We ran r2SCAN+U shifted to the HSE06 gap on Li2MnV(PO4)2 [P21/m] and found that its direct absorption onset at α = 1 μm⁻¹ is 4.34 eV, its theoretical offset of the absorption onset above the band gap is 0.55 eV, its direct absorption onset at α = 10 μm⁻¹ is 7.55 eV, its linear absorption coefficient (direct transitions, 589 nm) is 0.00 per μm and its ideal solar conversion efficiency of a 0.5 micron thick PV cell without phonon-assisted absorption is 0.0 %.
When Sr3OSe2 [C2/c] is calculated with r2SCAN+rVV10, the mean atoms-in-molecules (AIM) basin volume for Sr is 19.7 Å³, the mean atoms-in-molecules (AIM) basin volume for O is 18.6 Å³ and the mean atoms-in-molecules (AIM) basin volume for Se is 43.4 Å³.
When Mn2FeGe3 [Cmmm] is calculated with r2SCAN meta-GGA, the absorption cross section per unit volume of a small sphere in water from 400 to 700 nm is 15 μm²/μm³ and the absorption cross section per unit volume of a small sphere in water from 700 to 1350 nm is 5.2 μm²/μm³.
When SrCaAgSn [F-43m] is calculated with r2SCAN meta-GGA, the interband imaginary permittivity ε″ at 0.5 eV is 7.8, the interband imaginary permittivity ε″ at 0.75 eV is 34, the interband imaginary permittivity ε″ at 1 eV is 11, the interband imaginary permittivity ε″ at 1.25 eV is 11, the interband imaginary permittivity ε″ at 1.5 eV is 17 and the interband imaginary permittivity ε″ at 2 eV is 15.
When SrSn2Te3 [Pmc21] is calculated with r2SCAN+rVV10, the electric field gradient Vzz at Sr is 3.31 ×10²¹ V/m², the electric field gradient asymmetry η at the strontium nucleus is 0.46, the magnitude of e²qQ/h at the Sr site is 24.4 MHz and the highest pure quadrupole resonance frequency of strontium is 4.00 MHz.
When Ti4CrFe3 [P4/mmm] is calculated with r2SCAN meta-GGA, the plasma energy ħω_p is 3.33 eV, the RMS Fermi velocity is 3.23 ×10⁵ m/s, the bulk resistivity × electron mean free path is 17.0 ×10⁻¹⁶ Ω m², the minimum unscreened plasma frequency is 2.28 eV, the largest principal plasma frequency is 3.74 eV and the ρ × λ (best axis) is 13.1 ×10⁻¹⁶ Ω m².
We ran r2SCAN+U+rVV10 on Cr3TeI6Br [P3m1] and found that its absolute local spin moment on Cr including SOC is 3.27 μB, its absolute local spin moment on Te including SOC is 0.36 μB and its total spin magnetic moment with spin-orbit coupling is 9.07 μB per formula unit.
We ran r2SCAN meta-GGA on Ba2AuGa4Al3 [P-4m2] and found that its average interband ε₂ between 800 and 2500 nm is 30.
When CaRh5P2 [Immm] is calculated with r2SCAN meta-GGA, the NN Rh–P separation is 2.25 Å and the NN Ca–Rh separation is 3.13 Å.
When Y4COS2 [P2/m] is calculated with r2SCAN meta-GGA, the mean atoms-in-molecules (AIM) basin volume for Y is 14.6 Å³, the mean atoms-in-molecules (AIM) basin volume for C is 20.1 Å³, the mean atoms-in-molecules (AIM) basin volume for O is 15.4 Å³ and the mean atoms-in-molecules (AIM) basin volume for S is 25.5 Å³.
When LaCeBr5 [P21/m] is calculated with HSE06 hybrid DFT, the theoretical VBM–CBM gap is 0.86 eV.
When CaMgTi2O6 [R3] is calculated with r2SCAN meta-GGA, the E_above_hull is 33 meV atom⁻¹, the cohesive energy per atom is 6.33 eV atom⁻¹ and the density ρ is 3.84 g/cc.